At the DD-PBE0 on HSE06 geometries level, a defect pair of manganese on the gallium site and scandium on the gallium site (Mn(Ga)–Sc(Ga)) in gallium nitride (charge +2, spin 1, about Cs symmetry, nucleus: Ga with 4 N at 1.92 to 2.04 Å, 3.2 Å from the atom with the most spin, mean of 2 alike) (remark: the isotropic part lacks core polarization) shows an isotropic hf interaction constant a of ⁶⁹Ga of 23.3 MHz and a ⁶⁹Ga anisotropic hyperfine parameter b (A∥ = a + 2b) of 1.94 MHz.